Calculated properties

Task: estimate the r2SCAN+rVV10 result for BiCuInSe4 [R-3m, rhombohedral].
Answer: volume per atom 25 Å3/atom

Q: What does r²SCAN give for NiFe2B2N2Se2S [Pc, monoclinic]?
A: The formation energy per atom is -0.8 eV atom⁻¹.

Q: What does r2SCAN+rVV10 give for InAlNbSe5 [Pc, monoclinic]?
A: The maximum on-site magnetic moment is 0.51 μ_B, the μ_0M_s is 0.00 T and the ferromagnetic stabilization energy relative to the lowest competing magnetic order is -8 meV per magnetic atom.

Q: What does r²SCAN give for Mn3Pd2 [Immm, orthorhombic]?
A: The calculated density is 8.52 g/cc, the formation energy ΔEcp relative to the most competing phases is 28 meV per atom, the E_coh per atom is 3.98 eV atom⁻¹ and the DOS(EF) is 0.42 per eV per atom.

Q: What does r2SCAN+rVV10 give for ZrSbAs [Pnma, orthorhombic]?
A: The calculated density is 7.19 g/cc, the formation energy ΔEcp relative to the most competing phases is 162 meV per atom, the E_coh per atom is 4.68 eV atom⁻¹ and the DOS(EF) is 0.21 per eV per atom.

Q: What does r²SCAN give for Ta2MoO8 [Cm]?
A: The formation energy per atom is -2.7 eV atom⁻¹.

Task: estimate the r²SCAN result for SrCaSi2F12 [R-3].
Answer: calculated density 3.11 g/cc, formation energy ΔEcp relative to the most competing phases 19 meV per atom and E_coh per atom 5.23 eV atom⁻¹

Q: What does LAK give for Ba4SiP4 [P-421c, tetragonal]?
A: The net magnetic moment μ is 0.0 Bohr magnetons per atom.